Formula & Symmetry & Case & Functional & Result & experiment \\
\hline
MnTe & P6_3/mmc, hexagonal & at p = 4 GPa & DFT-LDA & a 3.909 Å; c-axis lattice parameter 5.032 Å; crystallographic density Dx 9.104 g/cm^3; ⟨dNN⟩ 2.550 Å; min. Mn–1NN distance 2.516 Å; distance from manganese to the furthest atom in its first coordination sphere 2.584 Å & MnTe (α, NiAs type, P63/mmc) at ambient pressure: density 6.14 g/cm³ (from older lattice constants, X-ray lattice constants) \\
HfTa3C4 & Pm-3m, cubic & - & GGA-PBE & a 4.516 Å; crystallographic density Dx 13.87 g/cm^3; ⟨dNN⟩ 2.258 Å; min. C–1NN distance 2.258 Å; distance from carbon to the furthest atom in its first coordination sphere 2.258 Å & - \\
hexagonal close-packed Ru & - & - & GGA-PBE & a 2.721 Å; c-axis lattice parameter 4.286 Å; crystallographic density Dx 12.21 g/cm^3; ⟨dNN⟩ 2.657 Å & a = 2.7, c = 4.27 Å (hcp, 298 K), density 12.37 g/cm³ (293 K) \\
WMoSTe3 & Pmc21 & - & rev-vdW-DF2 & a 3.437 Å; b-axis lattice constant 5.943 Å; c-axis lattice parameter 13.97 Å; crystallographic density Dx 8.083 g/cm^3; ⟨dNN⟩ 2.575 Å; min. Te–1NN distance 2.717 Å & - \\
In6PAs3Sb2 & P3m1, trigonal & ε_biax = -1.2% in the (0001) plane & GGA-PBE & a 4.387 Å; c-axis lattice parameter 21.95 Å; crystallographic density Dx 5.393 g/cm^3; ⟨dNN⟩ 2.680 Å; min. As–1NN distance 2.673 Å; distance from arsenic to the furthest atom in its first coordination sphere 2.681 Å & - \\
PbPdS2 & Imma & at 8 GPa & r2SCAN meta-GGA & a 6.505 Å; b-axis lattice constant 11.83 Å; c-axis lattice parameter 4.041 Å; crystallographic density Dx 8.066 g/cm^3; ⟨dNN⟩ 2.437 Å; min. Pd–1NN distance 2.311 Å & - \\
LiCaAlF6 & P312 & - & GGA-PBEsol & a 4.997 Å; c-axis lattice parameter 4.826 Å; crystallographic density Dx 2.992 g/cm^3; ⟨dNN⟩ 1.888 Å & LiCaAlF6 (trigonal, P-31c): density 2.99 g/cm³ (300 K) \\
WMoC & Pnc2, orthorhombic & under uniaxial strain of +1% in the [100] direction & r2SCAN meta-GGA & a 5.269 Å; b-axis lattice constant 4.709 Å; c-axis lattice parameter 6.056 Å; crystallographic density Dx 12.90 g/cm^3; ⟨dNN⟩ 2.106 Å; min. W–1NN distance 2.105 Å & - \\